DFT results

crystal	space group	case	method	remark	IP [eV]
ordered In0.5Al0.5P0.25As0.75(010) surface	Cm, no. 8	10.3 Å thick	LDA	-	5.26
Pt4SSe7	-	V substituting for Pt (site 1 of 3) in a sheet, 1 in 8	PBEsol	doubtful	5.04